Simulation summary

(211) cubic Ir2NbSb surface [Fm-3m, #225] by r²SCAN+rVV10 (remark: perhaps lowered by a distortion) => surface formation energy 0.35 J m⁻²
cubic PbTiO3 [Pm-3m], (210) surface by r2SCAN => surface formation energy 0.84 J m⁻²
CrB-type SrSi [Cmcm], (010) surface by PBE => surface formation energy 0.40 J m⁻²
(001) monoclinic Ba2TiO4 surface [P2_1/c, #14] by r2SCAN => surface formation energy 0.68 J m⁻²
Mn3AuN [Pm-3m], (210) surface by r2SCAN => surface formation energy 1.74 J m⁻²
(110) cubic VMo3 surface [Fm-3m, #225] by r2SCAN => surface formation energy 3.06 J m⁻²
(001) tetragonal Os4Pd2P3 surface [I4/mmm, #139] by r2SCAN => surface formation energy 1.29 J m⁻²
(100) cubic YB6 surface [Pm-3m, #221] by r2SCAN (remark: perhaps lowered by a distortion) => surface formation energy 2.07 J m⁻²
(110) tetragonal Mn6Zn2N surface [I4/mmm, #139] by r2SCAN => surface formation energy 1.33 J m⁻²
(110) Cu3Au-type TiIr3 surface by r2SCAN => surface formation energy 3.02 J m⁻²
(010) orthorhombic NbMoB surface [Cmcm, #63] by r2SCAN => surface formation energy 3.46 J m⁻²
(10-11) hexagonal ordered Hf0.5Ti0.5IrSn surface [P-6, #174] by r2SCAN => surface formation energy 1.53 J m⁻²
(112) orthorhombic ZrIrP surface [Imm2, #44] by r2SCAN => surface formation energy 1.99 J m⁻²
rutile MgF2 [P42/mnm], (210) surface by r2SCAN => surface formation energy 0.93 J m⁻²
rock-salt SnSe [Fm-3m], (100) surface by PBE => surface formation energy 0.17 J m⁻²
(013) orthorhombic NbNiIr surface [Imm2, #44], no spin by r2SCAN => surface formation energy 2.46 J m⁻²